Computed values

- YRu5Si3B (P4/nmm, tetragonal), spin polarization neglected: r2SCAN bulk modulus B0 210 GPa
- YCoC (P4_2/mmc, tetragonal): PBE maximum local moment m_max 0.69 μ_B, magnetic polarization J 0.00 T, absolute spin polarisation at the Fermi level 0.0 %, FM stabilisation energy against the most favourable competing order -10 meV per magnetic atom